Task: estimate the B3LYP-D4/C-PCM with 12 explicit outer waters result for aqueous [Ni(CH4N2S)(H2O)5]²⁺ (octahedral, triplet, ligand bound by 1 S; ligand, in any protonation state: thiourea).
Answer: ⟨r(Ni–S_lig)⟩ 2.468 Å, mean Ni–O(aqua) distance 2.104 Å, number of solute–outer water hydrogen bonds with the solute as donor 9 and number of H-bonds accepted from outer-shell waters 3